At the r2SCAN level, Cd-doped InAs (F-43m, 5.6×10²⁰ cm⁻³, 3.12% of In sites substituted) (periodically repeated neutral impurities, r2SCAN+rVV10 lattice of the pure host) (remark: the same calculation in HSE06 missed its lab check) shows a spin-orbit-induced change in the Drude effective mass of the dopant-free host with the same number of holes in rigid bands of 24 %.
At the r2SCAN level, heavily nitrogen-doped 3C-SiC (F-43m, doping concentration 1.5×10²¹ cm⁻³, 3.12% C-site substitution) (periodic charge-neutral doping, pristine r2SCAN lattice constants) (remark: the same calculation in HSE06 missed its lab check) shows a [m_opt(SOC) − m_opt(no SOC)]/m_opt(no SOC) for the rigid-band pristine host with the same number of electrons of 0.0 %.
At the r2SCAN level, the monoclinic β polymorph of Ga2O3 (C2/m) with Ga-site Ta doping (site fraction 8.33%, dopant density 3.2×10²¹/cm³) (periodic array of neutral dopants, site beside 6 O, at the undoped r2SCAN lattice) (remark: the same calculation in HSE06 missed its lab check; dopant states pin the Fermi level, so the carrier count is an estimate) shows a [m_opt(SOC) − m_opt(no SOC)]/m_opt(no SOC) for the rigid-band pristine host with the same number of electrons of 0.0 %.
At the r2SCAN level, S-doped InP (F-43m, 6.25% of P sites substituted, 1.2×10²¹ cm⁻³) (periodically repeated neutral impurities, r2SCAN+rVV10 lattice of the pure host) (remark: the same calculation in HSE06 missed its lab check) shows a [m_opt(SOC) − m_opt(no SOC)]/m_opt(no SOC) for the rigid-band pristine host with the same number of electrons of 0.0 %.
At the r2SCAN level, SnO2 (P42/mnm) with Cl on 2.08% of the O sites (1.1×10²¹ cm⁻³) (periodic array of neutral dopants, at the undoped r2SCAN lattice, site symmetry mm2) (remark: the same calculation in HSE06 missed its lab check; another form is close in energy, and other methods may prefer it) shows a [m_opt(SOC) − m_opt(no SOC)]/m_opt(no SOC) for the rigid-band pristine host with the same number of electrons of 0.0 %.
According to r2SCAN, Zr-doped ZnO (P63mc, 2.08% of Zn sites substituted, 8.8×10²⁰ cm⁻³) (periodic charge-neutral doping, pristine r2SCAN lattice constants) (remark: the same calculation in HSE06 missed its lab check) has a [m_opt(SOC) − m_opt(no SOC)]/m_opt(no SOC) for the rigid-band pristine host with the same number of electrons of 0.0 %.
At the r2SCAN on r2SCAN+rVV10 geometries level, 2H-WSe2 (P63/mmc) substitutionally doped with niobium to 3.2×10²⁰ cm⁻³ (2% of the tungsten sites) (undoped r2SCAN+rVV10 cell shape and volume, layered bulk with periodically placed neutral dopants) (remark: the same calculation in HSE06 missed its lab check) shows a spin-orbit-induced change in the Drude effective mass of the dopant-free host with the same number of holes in rigid bands of -13 %.
At the r2SCAN level, SiGe (F-43m) with P on 1.56% of the Si sites (3.7×10²⁰ cm⁻³) (ordered alloy, periodic array of neutral dopants, at the undoped r2SCAN lattice) (remark: the same calculation in HSE06 missed its lab check) shows a [m_opt(SOC) − m_opt(no SOC)]/m_opt(no SOC) for the rigid-band pristine host with the same number of electrons of 0.0 %.